First-principles data

## Co2TiSi (space group Pnma), (201) surface
DFT (r2SCAN) results
work function: 4.15 eV

## MgAl2Se4 (space group R-3m, #166)
r2SCAN+rVV10 results
volume: 23.9 Å³ per atom

## MoRu3 (space group P-6m2)
PBEsol+DMFT at 600 K with a fixed double counting, paramagnetic results
paramagnet's gap by DMFT: 0.0 eV
mass enhancement by DMFT: 1.14
electronic heat capacity coefficient γ by DMFT, per formula unit: 11.2 mJ/(mol K²)
largest instantaneous local moment along one axis by DMFT: 1.76 μB
paramagnet's largest lasting local moment along one axis by DMFT: 0.10 μB

## RaAc2O4 (space group Fd-3m, #227)
r2SCAN, at 300 K with vibrations results
volume at 300 K with vibrations by r2SCAN: 23.21 Å³ per atom

## CaGeO4 (space group P1, #1)
DFT (r2SCAN) results
volume: 14.2 Å³ per atom

## LiMnP (space group Pbam, #55)
DFT (r2SCAN) results
volume: 16.3 Å³ per atom

## Sn (space group Pm-3m)
r2SCAN+rVV10 results
density: 7.02 g/cm³
cohesive energy: 3.37 eV/atom
states at Fermi level: 0.534 per eV per atom
experiment: Sn (body-centred tetragonal, I41/amd): density = 7.28 g/cm³; Sn (phase not stated): cohesive energy = 302 kJ/mol (heat of sublimation at 0 K, vapor pressure)

## LaTi3O6 (space group P-1)
r2SCAN+U results
net magnetic moment: 0.00 μB per atom

## NiTi2Te5 (space group P-3m1)
r2SCAN+rVV10 results
volume: 26.0 Å³ per atom

## YBiCoO6 (space group Pbcn)
r2SCAN+U+rVV10 results
net magnetic moment: 0.00 μB per atom

## Sr3Al2N4 (space group Pnma, #62)
DFT (r2SCAN) results
formation energy: -1.20 eV per atom

## cubic VFeSb
r2SCAN+DMFT at 600 K with a fixed double counting results
magnetic ions' share of the states at the poorer edge of the gap by DMFT, taken as 0 if there is no gap or a wide band sets it: 0.00 %
mean lasting moment of the Fe atoms by DMFT: 0.00 μB